DFT results

La3Ir4Ge4 (Immm) by r2SCAN+rVV10 -> ρ_calc 10.96 g/cm^3, energy relative to competing phases -17 meV/atom, cohesive energy Ec 6.31 eV atom⁻¹, DOS at EF 0.46 per eV per atom